Computed values

formula; space group; functional; result
orthorhombic InAsSe; Pnma, #62; HSE06, on r2SCAN's cells; HSE06 gap's slope with the logarithm of the volume 1.70 eV
triclinic CoCa16Si7O32; P1, #1; HSE06, on r2SCAN's cells; "HSE06 gap's slope with the logarithm of the volume -1.40 eV; HSE06 gap's slope with pressure 13.1 meV per GPa"